When tetragonal TiNbMnRu (space group P4mm, No. 99) is calculated with PET-OMat-S (machine-learned potential), the average volume per atom is 14.6 Å3/atom.
We ran DFT (PBEsol) on the (100) surface of monoclinic Mg₂Ir₃Zn₆ (space group C2/m, No. 12) (8.6 Å slab) and found that its electronic density of states near the Fermi level (within about 0.2 eV) is 0.484 states/eV per atom.
When the (010) surface of monoclinic Cs₂NH₅ (space group Cm, No. 8) (10.9 Å slab) is calculated with HSE06 hybrid DFT, the ionisation energy is 3.71 eV.
When trigonal BaAlAs₂O₈ (space group P3̄m1, No. 164) is calculated with HISS+SOC, the average volume per atom is 14.6 Å3/atom.
We ran DFT (PBEsol) on rhombohedral NiSnO₃ (space group R3̄, No. 148) and found that its net magnetic moment μ is 0.40 μB/atom.
When an As-on-In substitution (AsIn) in CuAu-ordered CuInS₂ (1 out of 8) is calculated with PET-OMat-S+D3(BJ) (machine-learned potential), the ΔE_sub is 2.08 eV.
We ran DFT (PBEsol) on a Ga-on-Cd substitution (GaCd) (site 2 of 2) in monoclinic CdZnO₂ (space group P2, No. 3) (1 out of 6) and found that its ΔE_sub is -1.60 eV.
When the (110) surface of tetragonal HfTi₄N₅ (space group I4/mmm, No. 139) (4.3 Å slab) is calculated with r2SCAN meta-GGA, the E_surf is 1.54 J m-2.
We ran BEEF-vdW on the (010) surface of MnGa2O4 (space group C2/m) (7.5 Å film) (remark: not the ground state; doubtful: it includes the strain energy of another functional's geometry) and found that its E_surf is 1.11 J m-2.
We ran r2SCAN+D3(BJ)-ATM on a Ge-on-Al substitution (GeAl) (4-fold site) in brownmillerite-type Ca₂Al₂O₅ (1 out of 8) and found that its ΔE_sub is 5.39 eV.
When the (0001) surface of Ru (space group R-3m) (17.1 Å film) is calculated with EAM (force field), the E_surf is 2.90 J m-2.
We ran HSE06 hybrid DFT on a neutral In vacancy (next to 9 Ag and 3 In) in Ag5In4 (space group P-1) (36-atom cell) and found that its electronic density of states near the Fermi level (within about 0.4 eV) is 0.290 states/eV per atom.
When tetragonal YbCuSb₂ (space group P4/nmm, No. 129) is calculated with r2SCAN+D4 (remark: doubtful: it includes the strain energy of another functional's geometry), the E_form is -0.62 eV/atom.
When hexagonal Pd₆AuSn (space group P6̄m2, No. 187) is calculated with DFT (PBEsol), the E_form is -0.29 eV/atom.
We ran optB88-vdW on the (112̄0) surface of rhombohedral SrPd₂Al (space group R3̄m, No. 166) (8.7 Å slab) and found that its electronic density of states near the Fermi level (within about 0.2 eV) is 0.512 states/eV per atom.
We ran r2SCAN meta-GGA on a neutral Co-on-Ga antisite (CoGa) in tetragonal Sc₄Co₃Ga (space group P4/mmm, No. 123) (32-site supercell) and found that its electronic density of states near the Fermi level (within about 0.4 eV) is 0.479 states/eV per atom, its spin polarization near the Fermi level is 8.05 %, its total spin magnetic moment of the cell is 5.669 Bohr magnetons and its largest single-site spin moment (m_max) is 1.650 Bohr magnetons.